Computed values

compound, space group, system, functional, remark, result
Sc6GeTe4S, C2/m, -, r²SCAN, -, ΔEf -1.41 eV/atom
intermetallic SmPt₂Zn₂, #123, -, PBEsol, -, cell volume per atom 18.7 Å3/atom
manganese aluminum silicide Mn₃Al₂Si, #65, -, PBEsol+DMFT, -, largest local d moment surviving at long times in the paramagnet 2.232 μB; highest instantaneous on-site magnetic moment of the d electrons 2.749 μB
W₂Ta₃CN₄, #156, -, SG4, -, ΔEf -0.82 eV/atom
Au2ZnGa3, P42/mcm, -, r2SCAN+SOC, -, cell volume per atom 18.5 Å3/atom
manganese bismuth oxide MnBiO₃, #221, -, HSE06, doubtful: it includes the strain energy of another functional's geometry, ΔEf -1.25 eV/atom
nickel boride Ni₅B₂, #65, ferromagnetic configuration, LDA, doubtful: it includes the strain energy of another functional's geometry, ΔEf -0.14 eV/atom
intermetallic Au₃Ag₂Zn, #65, -0.5% strain applied along the [100] axis, PBEsol, -, cell volume per atom 16.3 Å3/atom
EuPtGe3, I4mm, +1.5% shear strain between [100] and [001], PBEsol, -, N(E) within ~0.2 eV of EF 0.788 states/eV per atom; electron spin polarization in an energy window around EF 59.09 %; largest single-site spin moment (m_max) 6.517 μB; total energy per atom referenced to zero strain 0.516 meV per atom; shearing stress 0.553 GPa
hafnium copper telluride Hf₆CuTe₂, #189, -, SG4, -, ΔEf -0.45 eV/atom
Y2SnC, P63/mmc, -1.2% uniaxial strain along [11-20], TM, -, N(E) within ~0.2 eV of EF 0.368 states/eV per atom
hafnium oxide HfO₃, #63, +1% biaxial strain parallel to (010), TPSS, -, effective mass of electrons 1.01 mₑ